First-principles data

Crystal, Symmetry, Functional, "Absorption cross section per particle volume (C_abs/V) for a small sphere immersed in water, 400 to 700 nm [μm²/μm³]", "Absorption cross section per particle volume (C_abs/V) for a small sphere immersed in water, 700 to 1350 nm [μm²/μm³]"
La2ScPd4Si3, P-4m2, r²SCAN, 20, 7.9